Computed values

Mg₂ZrTiNi₄Bi₄ (#82) by r²SCAN0 (remark: doubtful: it includes the strain energy of another functional's geometry) -> ΔE_mix vs. I4̄2d MgZrNi₂Bi₂ and I4̄2d MgTiNi₂Bi₂ 3.753 meV per atom